HSE06@PBE predicts that AlBN2 (Pmmn) has a calculated smallest valence-to-conduction band gap at the same k-point of 5.000 eV. DFT (PBE) gives tetragonal Tl2Te5 (I4/m) a calculated smallest valence-to-conduction band gap at the same k-point of 0.308 eV.